DFT results

Compound & Symmetry & expt. & Method & Result \\
\hline
elemental manganese & I-43m & density 7.47 g/cm³ (cubic complex, 298 K), cohesive energy 285 kJ/mol, or 2.95 eV per atom (sublimation enthalpy) & r2SCAN & ρ_calc 6.38 g/cm^3; signed distance to the hull of all other phases (positive above) 119 meV/atom; cohesive energy 3.11 eV atom⁻¹; electronic density of states at the Fermi level N(EF) 0.92 per eV per atom \\
Ba3SrNb2O9 & P-3m1 & - & r2SCAN & ρ_calc 5.86 g/cm^3; signed distance to the hull of all other phases (positive above) 8 meV/atom; cohesive energy 6.27 eV atom⁻¹ \\
K2Hf3Se6 & C2/m & - & r2SCAN & ρ_calc 6.09 g/cm^3; signed distance to the hull of all other phases (positive above) 5 meV/atom; cohesive energy 4.83 eV atom⁻¹; electronic density of states at the Fermi level N(EF) 0.35 per eV per atom \\
Ba2GeAs2 & P21/c & - & r2SCAN & ρ_calc 5.18 g/cm^3; signed distance to the hull of all other phases (positive above) -15 meV/atom; cohesive energy 3.83 eV atom⁻¹ \\
CsNa6Au2 & P4/mmm & - & r2SCAN+rVV10 & ρ_calc 3.76 g/cm^3; signed distance to the hull of all other phases (positive above) 35 meV/atom; cohesive energy 1.81 eV atom⁻¹; electronic density of states at the Fermi level N(EF) 0.32 per eV per atom \\
BaPdSi & P213 & - & MS2 & ρ_calc 6.07 g/cm^3; electronic density of states at the Fermi level N(EF) 0.23 per eV per atom \\
La2Pd5Ge2 & R-3m & - & r2SCAN & ρ_calc 9.22 g/cm^3; signed distance to the hull of all other phases (positive above) 156 meV/atom; cohesive energy 4.73 eV atom⁻¹; electronic density of states at the Fermi level N(EF) 0.67 per eV per atom \\
CaZnO2 & Pnma & - & r2SCAN+rVV10 & ρ_calc 4.86 g/cm^3; signed distance to the hull of all other phases (positive above) 24 meV/atom; cohesive energy 4.85 eV atom⁻¹ \\